DFT (r2SCAN) gives a neutral Al vacancy (site 2 of 2) in Ga4Al2PAs5 in Pm (24-atom cell) a net spin magnetic moment per cell of 1.08 μB and a highest spin magnetic moment among all atomic sites of 0.189 μB.

DFT (r2SCAN) predicts that a (100) slab of Ni2CuAl in I-4m2, #119 (3.6 Å slab) has an electron work function of 4.5 eV.

DFT (r2SCAN) predicts that neutral V_{Cu} (next to 4 Co, 6 Cu and 2 Ni) in Co3NiCu4 in Amm2, #38 (32-atom supercell) has a density of states N(E) averaged over approximately EF ± 0.4 eV of 0.720 states/eV per atom, a spin polarization P close to the Fermi level of -61.77 %, a net spin magnetic moment per cell of 25.2 μB and a highest spin magnetic moment among all atomic sites of 2.006 μB.

HSE06+D3(BJ) predicts that neutral V_{Li} in tetragonal antiperovskite Li2HOCl (40-atom supercell) (remark: doubtful: the result may have an error that comes from the set-up or the analysis) has a highest spin magnetic moment among all atomic sites of 0.155 μB.

rVV10 predicts that ordered SnSe1.5Te0.5 in Pm, #6 (remark: doubtful: it relaxed to a cell whose proportions differ from the given one's by over 8%) has an atomic volume of 28 Å³ per atom.

HSE12 predicts that a (101) slab of MgIn2Se4 in I-42m, #121 (15.5 Å slab) has an electron affinity χ of 4.5 eV.

r2SCAN0 predicts that Nb_{Zn} in ZnSiO3 in Ibam, #72 (x_Nb = 25%) has a computed largest spacing between adjacent energy levels near the Fermi level of 3.857 eV, a computed E_LUMO − E_HOMO of 1.681 eV and a net spin magnetic moment per cell of 3 μB.

DFT (r2SCAN) gives Ca4PAsBr2 in P2/m a lattice parameter along the a axis of 7.403 Å, a b-axis lattice constant of 4.273 Å and a cell length c of 7.455 Å.

hybrid DFT (HSE06) gives a (100) slab of CoCrAs2 in Pmn21, #31 (6.9 Å slab) a magnetic moment of 1.0 μB per atom.

r2SCAN+D3(BJ) gives B_{N} (site 2 of 2) in AgC4N3 in Ima2, #46 (x_B = 5.56%) (remark: doubtful) a b-axis lattice constant of 10.35 Å and a relative change in mean atomic volume of 2.193 %.

DFT (r2SCAN) gives a (11-20) slab of MgCdZnSe3 in P3m1, #156 (10.4 Å slab) an electron affinity χ of 3.8 eV.

HISS gives the (100) surface of YFe4As2 in P42/mnm (3.6 Å film) (remark: doubtful) an electron work function of 4.3 eV.